Calculated properties

At the optB88-vdW level, VRh in P2/m (remark: doubtful: it includes the strain energy of another functional's geometry) shows a formation energy from the elements of -0.40 eV per atom.
According to PBEsol, hexagonal SrZnSn in P6_3/mmc has a mean density of states in a window of roughly ±0.2 eV centred on EF of 0.264 states/eV per atom, a G_VRH of 31.37 GPa, an E_Hill of 75.52 GPa, a Poisson's ratio (Voigt–Reuss–Hill average) of 0.204, a polycrystalline longitudinal elastic wave velocity vl of 3.900 km s⁻¹ and a polycrystalline transverse sound velocity of 2.378 km s⁻¹.